C3H5N3O8 [Cmc21] was studied in r2SCAN+D4 (remark: doubtful), where its electron effective mass equals 6.70 m_e. ZrMo5 [#65] was studied in r2SCAN+rVV10, where its volume equals 16.3 Å³/atom.